Q: What does PET-OMat-S (machine-learned potential) give for the In_P[0] defect in InAl2As2P in P3m1 (54-atom host supercell, chemical potentials taken from the elemental phases)?
A: The energy of formation is 2.99 eV.

Q: What does DFT-PBE give for the V_C[0] defect (next to 1 Si and 3 Ta) in TaSiC2 in P6_3mc (32-atom host supercell, chemical potentials taken from the elemental phases)?
A: The energy of formation is 1.01 eV.

Task: estimate the PET-MAD-S 1.6 (machine-learned potential) result for the H_i[0] defect in HZO (HfZrO4) in Pc (24-atom host supercell, chemical potentials taken from the elemental phases).
Answer: energy of formation 1.27 eV

Q: What does DFT-PBEsol give for the V_Sb[0] defect in Al8P4Sb3As in R3m (32-atom host supercell, chemical potentials taken from the elemental phases)?
A: The energy of formation is 2.75 eV.

Task: estimate the revPBE+D3(BJ) result for the V_Te[0] defect (next to 1 Bi and 2 Sb) in BiSb3Se3Te3 in Pm (40-atom host supercell, chemical potentials taken from the elemental phases) (remark: doubtful: it includes the strain energy of another functional's geometry).
Answer: energy of formation 1.91 eV

Task: estimate the DFT (r2SCAN) result for a neutral Hf vacancy (site 1 of 2) in Al4Hf3C6 in R-3m (52-atom cell, from the pure elements) (remark: doubtful: it includes the strain energy of another functional's geometry).
Answer: energy of formation 9.06 eV

Q: What does DFT (r2SCAN) give for a neutral B interstitial in ZrSiTe in P4/nmm (24-atom cell, from the pure elements) (remark: doubtful: it includes the strain energy of another functional's geometry)?
A: The energy of formation is 2.56 eV.

Task: estimate the DFT (r2SCAN) result for a neutral S vacancy (next to 1 Li and 3 Zr) in LiCuZr4S8 in I-4m2 (28-atom cell, from the pure elements) (remark: doubtful: it includes the strain energy of another functional's geometry).
Answer: energy of formation 4.16 eV